Simulation summary

With r2SCAN+U+rVV10, we obtain for Al2 Br8 Ti1 [#15] a hull distance of 0.0 meV/atom and a density of 3.67 g/cm³.